First-principles data

formula; space group; case; method; atomic volume [Å³/atom]
ordered Sn0.75Si0.25C; Amm2, No. 38; Ima2 atomic arrangement; MACE-MPA-0 (machine-learned potential); 14.8